With HSE06, we obtain for I substituting for Po in FrYPo2 (P63/mmc) (25% I) a theoretical gap between filled and empty levels of 0.000 eV. With PBEsol, we obtain for a vanadium dopant on a tin site in stannite-type Cu2HgSnTe4 (1/4 substitution) (remark: doubtful: the moment doesn't fit the electron count, so bands are partly filled on this k-mesh) a theoretical gap between filled and empty levels of 0.000 eV. Calculations on rhombohedral GaAl4AsSb4 (R3m, no. 160) with LDA yield a theoretical gap between filled and empty levels of 0.000 eV. Calculations on a carbon dopant on an oxygen site (CO) in dinickel orthosilicate spinel (12.5% C doping) with LDA (remark: doubtful: the moment doesn't fit the electron count, so bands are partly filled on this k-mesh) yield a theoretical gap between filled and empty levels of 0.000 eV. Calculations on a neutral Mg vacancy (4-fold site) in Mg2PdO4 (Imma) (56-atom cell) with HSE06 yield a theoretical gap between filled and empty levels of 1.266 eV, a net spin moment of the cell of 2 μB and a largest spin moment on one atom of 0.670 μB. Calculations on orthorhombic VAl4O7 (Cmcm, no. 63) with PBEsol yield a theoretical gap between filled and empty levels of 0.000 eV. Calculations on a neutral germanium vacancy (VGe) (site 4 of 4) in tetragonal Ge3Si2 (I-4m2, no. 119) (supercell size: 30 atoms) with GFN1-xTB (tight binding) yield a theoretical gap between filled and empty levels of 0.000 eV. Calculations on a neutral Na vacancy in NaIn2GaI4 (P2/m) (32-atom cell) with HSE06 yield a theoretical gap between filled and empty levels of 0.000 eV. With PBEsol, we obtain for Cd substituting for Hg in CuHg2GaSe4 (I-42m) (1 in 8) a theoretical gap between filled and empty levels of 0.000 eV. With HSE06, we obtain for neutral zinc on the nitrogen site (ZnN) in orthorhombic Sc3ZnN (Imma, no. 74) (supercell size: 30 atoms) (remark: doubtful: the moment doesn't fit the electron count, so bands are partly filled on this k-mesh) a theoretical gap between filled and empty levels of 0.000 eV, a net spin moment of the cell of 0.750 μB and a largest spin moment on one atom of 0.082 μB. With DD-r2SCANH, we obtain for C substituting for Se in zinc-blende ZnSe (F-43m) (6.25% C) a theoretical gap between filled and empty levels of 0.000 eV. Calculations on a neutral arsenic vacancy (VAs) (site 1 of 4) in monoclinic BeAs2 (P21/c, no. 14) (supercell size: 48 atoms) with LDA yield a theoretical gap between filled and empty levels of 0.000 eV and a theoretical widest gap near the Fermi level of 0.201 eV. With GAM, we obtain for trirutile MgBi2O6 a theoretical gap between filled and empty levels of 0.062 eV. Calculations on a niobium dopant on a tantalum site (NbTa) in tetragonal tantalum monophosphide (I41md, no. 109) (25% Nb doping) with HSE06 yield a theoretical gap between filled and empty levels of 0.062 eV. Calculations on a neutral native aluminum interstitial (Al_i) in monoclinic InAlS3 (C2/m, no. 12) (supercell size: 30 atoms) with HSE06+D3(BJ) yield a theoretical gap between filled and empty levels of 0.859 eV, a net spin moment of the cell of 1 μB and a largest spin moment on one atom of 0.155 μB. With r2SCAN+SOC, we obtain for Bi substituting for Sn (next to 4 Ge) in Si3Ge2Sn (Cm) (1 in 6) a theoretical gap between filled and empty levels of 0.000 eV. With DD-r2SCANH, we obtain for a hydrogen dopant on an oxygen site (HO) (4-fold site) in HP-clinoenstatite magnesium metasilicate (1/24 substitution) a theoretical gap between filled and empty levels of 4.425 eV, a net spin moment of the cell of 1 μB and a largest spin moment on one atom of 0.130 μB. Calculations on a selenium dopant on an antimony site (SeSb) (site 1 of 5) in trigonal InGa5AsSb5 (P3m1, no. 156) (1/20 substitution) with PBEsol yield a theoretical gap between filled and empty levels of 0.000 eV. Calculations on a cadmium dopant on a silver site (CdAg) in tetragonal AgAuGa2Se4 (I-4, no. 82) (1/5 substitution) with PBEsol yield a theoretical gap between filled and empty levels of 0.000 eV. With r2SCAN+D3(BJ), we obtain for a neutral In vacancy (site 6 of 6) in In2NAs (P1) (24-atom cell) (remark: doubtful: the moment doesn't fit the electron count, so bands are partly filled on this k-mesh) a theoretical gap between filled and empty levels of 0.000 eV. Calculations on KLiMnCl6 (P312) with DSH yield a theoretical gap between filled and empty levels of 3.200 eV and a largest spin moment on one atom of 3.734 μB. Calculations on a magnesium dopant on an indium site (MgIn) (site 3 of 6) in monoclinic In6AlAs4Sb3 (Cm, no. 8) (1/18 substitution) with HSE06 yield a theoretical gap between filled and empty levels of 0.000 eV. Calculations on a neutral calcium vacancy (Vac_Ca) in orthorhombic Ca2VO3 (Immm, no. 71) (supercell size: 36 atoms) with r2SCAN+D3(BJ) yield a theoretical gap between filled and empty levels of 0.641 eV. Calculations on V substituting for Hf in Hf2MoO6 (C2/m) (12.5% V) with r2SCAN yield a theoretical gap between filled and empty levels of 0.000 eV. Calculations on a niobium dopant on a silicon site (NbSi) in wurtzite-stannite CZSiS (1/4 substitution) with r2SCAN yield a theoretical gap between filled and empty levels of 0.522 eV. Calculations on K substituting for Ba in BaV3O8 (P21/m) (1 in 4) with PBE0 yield a theoretical gap between filled and empty levels of 1.571 eV, a net spin moment of the cell of 3 μB and a largest spin moment on one atom of 0.744 μB. With HSE06, we obtain for an erbium dopant on a lutetium site (ErLu) (site 2 of 2) in monoclinic Lu2ZnO4 (C2/m, no. 12) (1/8 substitution) a theoretical gap between filled and empty levels of 4.451 eV, a net spin moment of the cell of 3 μB and a largest spin moment on one atom of 2.962 μB. Calculations on a neutral Ga interstitial in CsGaS3 (P21/c) (40-atom cell) with evGW@r2SCAN yield a theoretical gap between filled and empty levels of 2.314 eV. With DD-RSH-CAM, we obtain for a neutral silicon vacancy (VSi) (4-fold site) in rhombohedral Ta2RuNiSi2 (R3m, no. 160) (supercell size: 24 atoms) a theoretical gap between filled and empty levels of 0.032 eV. Calculations on a sodium dopant on a molybdenum site (NaMo) in rocksaline MgMoN2 (1/8 substitution) with DD-RSH-CAM yield a theoretical gap between filled and empty levels of 0.000 eV. Calculations on a sulfur dopant on a nitrogen site (SN) (next to 3 Al and 1 Ga) in monoclinic GaAl3N2P2 (Cm, no. 8) (1/8 substitution) with r2SCAN yield a theoretical gap between filled and empty levels of 0.000 eV. Calculations on trigonal Cd12Zn4S4AsSe11 (P3m1, no. 156) with PBEsol (remark: doubtful: the moment doesn't fit the electron count, so bands are partly filled on this k-mesh) yield a theoretical gap between filled and empty levels of 0.000 eV.